Computed values

crystal	symmetry	case	functional	remark	Q (V_C mechanism, equilibrium, Ti-rich, from the most stable site) [eV]	C-rich equilibrium activation enthalpy of diffusion via V_C, with its most stable site as the zero of energy [eV]
TiC	Fm-3m, no. 225	Rh impurity, chemical potentials bounded by the elemental phases or spontaneous vacancy formation, competing compounds not considered	PBEsol on r2SCAN geometries	the same calculation in r2SCAN missed its lab check	3.93	5.94